Calculated properties

Within DFT (r2SCAN), Ti7Al13 (P4/mmm) is found to have a mass per unit volume of 3.62 g/cm3, a decomposition energy ΔE_d (compound minus competing phases) of 63 meV atom⁻¹, a cohesion energy of 4.38 eV per atom and a D(E_F) of 0.48 per eV per atom.
Hf2TeO7 (P21/c) was studied in DFT (r2SCAN), where its mass per unit volume equals 8.07 g/cm3, its decomposition energy ΔE_d (compound minus competing phases) equals 65 meV atom⁻¹ and its cohesion energy equals 6.09 eV per atom.